DFT results

Pt2Ge3(100) [Pnma] on top of Ta2GaC(0001) [P6_3/mmc] / r²SCAN+rVV10 / work of separation W_sep: 4.16 J m⁻² / d_min (film–substrate): 2.57 Å / work function difference (Pt2Ge3 minus Ta2GaC): -0.450 eV
Al5C3N(0001) [P6_3/mmc] on top of CdSe(0001)A [P6_3mc] / r²SCAN+rVV10 / work of separation W_sep: 0.524 J m⁻² / d_min (film–substrate): 2.74 Å / dipole-induced potential shift at the interface: -0.899 eV
Imm2 Cu2SnTe3(010) on I4/mcm Mo5Si3(101), fit 3 / r²SCAN+rVV10 / work of separation W_sep: 2.15 J m⁻² / d_min (film–substrate): 2.32 Å / work function difference (Cu2SnTe3 minus Mo5Si3): 0.178 eV
P63/mmc WS2(0001) on R-3m KDyS2(0001) / r²SCAN+rVV10 / work of separation W_sep: 0.268 J m⁻² / d_min (film–substrate): 3.14 Å / dipole-induced potential shift at the interface: 2.24 eV
P42/nmc ZrO2(100) on Fm-3m PbS(110), fit 2 / r²SCAN+rVV10 / work of separation W_sep: 0.757 J m⁻² / d_min (film–substrate): 2.31 Å / dipole-induced potential shift at the interface: -0.344 eV
NdGa2(0001) [P6/mmm] on top of W(110) [Im-3m], lattice match 2 / r²SCAN+rVV10 / work of separation W_sep: 3.75 J m⁻² / d_min (film–substrate): 2.56 Å / work function difference (NdGa2 minus W): -0.485 eV
Pt(111) [Fm-3m] on top of CdAs2(100) [I4_122], lattice match 2 / r²SCAN+rVV10 (remark: this method failed a lab check: work of separation) / work of separation W_sep: 1.90 J m⁻²
Cu(110) [Fm-3m] on top of La2Hf2O7(110) [Fd-3m] / r²SCAN+rVV10 (remark: this method failed a lab check: work of separation) / work of separation W_sep: 0.909 J m⁻²
In(110) [I4/mmm] on top of TiAlN2(001) [P4/mmm] [rock salt (100)], lattice match 2 / r²SCAN+rVV10 / work of separation W_sep: 1.38 J m⁻² / d_min (film–substrate): 2.64 Å / work function difference (In minus TiAlN2): 2.38 eV
GaS(0001) [P6_3/mmc] on top of SnTe(110) [Fm-3m], lattice match 2 / r²SCAN+rVV10 / work of separation W_sep: 0.249 J m⁻² / d_min (film–substrate): 3.60 Å / dipole-induced potential shift at the interface: -0.0410 eV
Pt(111) [Fm-3m] on top of In(101) [I4/mmm], lattice match 3 / r²SCAN+rVV10 / work of separation W_sep: 3.20 J m⁻² / d_min (film–substrate): 2.60 Å / work function difference (Pt minus In): 1.77 eV
Cd(0001) on ZrO2(101) (tetragonal zirconia structure) / r²SCAN+rVV10 (remark: this method failed a lab check: a work of adhesion's change between two substrates) / work of separation W_sep: 0.530 J m⁻² / work of adhesion (capped at twice the metal surface energy): 0.527 J m⁻² / Young–Dupré contact angle: 81.6 deg